{"formula": "Fe6GaAs", "sg": "P-6m2", "case": "FM ordering", "xc": "SCAN", "electronic density of states near the Fermi level (within about 0.2 eV) [states/eV per atom]": 0.549, "spin polarisation near the Fermi level [%]": -38.61, "largest on-site spin moment [Bohr magnetons]": 2.614}
{"formula": "AgCoCuBi", "sg": "P3m1", "xc": "RPBE", "electronic density of states near the Fermi level (within about 0.2 eV) [states/eV per atom]": 0.784, "⟨vF⟩ [10⁵ m/s]": 2.563, "spin polarisation near the Fermi level [%]": -35.37, "largest on-site spin moment [Bohr magnetons]": 1.038}